Computed values

[r2SCAN] in-plane diffusion of Fe in the Σ = 7 (321)[1̄11] symmetric tilt grain boundary of Al (fcc) (remark: this method missed its lab check; metastable, as the host can rebuild around the defect): activation energy for migration of the Fe–vacancy pair on Al sites along [1̄11] = 1.25 eV, activation energy for migration of the Fe–vacancy pair on Al sites along [14̄5] = 1.25 eV